Calculations on K2AuTl (Cmcm) with r2SCAN meta-GGA yield a crystal density of 5.47 g/cm³, an energy relative to competing phases of 75 meV atom⁻¹ and a D(EF) of 0.63 per eV per atom.
With r²SCAN+rVV10, we obtain for MgAl2S4 (R-3m) a crystal density of 2.39 g/cm³, an energy relative to competing phases of 38 meV atom⁻¹ and an energy of cohesion of 4.46 eV/atom.